With DFT (PBE), we obtain for FePtNi (space group P3m1) a N(E) within ~0.2 eV of EF of 0.858 states/eV per atom, an avg. Fermi velocity vF of 4.049 10⁵ m/s, a spin polarisation near the Fermi level of -57.74 % and a maximum spin magnetic moment on a single atom of 2.783 Bohr magnetons.

Calculations on TiNi2In (space group Fm-3m) (+0.75% biaxial strain in the (001) plane) with optB86b-vdW yield a N(E) within ~0.2 eV of EF of 0.889 states/eV per atom and an avg. Fermi velocity vF of 2.793 10⁵ m/s.

With DFT-LDA, we obtain for Ag2CuSn (space group P21/m) (+2.4% biaxial strain in the (001) plane, other dimensions held) (remark: doubtful: the k-mesh, or the interpolation on it, may be too coarse) a N(E) within ~0.2 eV of EF of 0.276 states/eV per atom.

Calculations on HfNb2CN2 (space group Imm2) (+2.4% uniaxial strain along [010], other dimensions held) with DFT (PBE) yield a N(E) within ~0.2 eV of EF of 0.336 states/eV per atom.